DFT results

r2SCAN with a full core hole predicts that an O atom (of a hydroxyl; neighbours Ga at 2.01 Å (which has 5 O), Zn at 2.01 Å (4 O), Zn at 2.10 Å (5 O); H at 0.971 Å; 0.97 Å from the defect) at interstitial H (charge +1; as a hydroxyl; nearest metals Ga at 2.4 Å, Zn at 2.4 Å, Zn at 2.5 Å, Zn at 2.8 Å and Ga at 2.9 Å) in amorphous InGaZnO<sub>4</sub> (a-InGaZnO<sub>4</sub>) (remark: such values missed their lab check; a learned potential made the glass) has an O K-edge absorption onset shift relative to the same atom without the defect of 1.72 eV and an O K-edge absorption centroid shift relative to the same atom without the defect of 0.83 eV.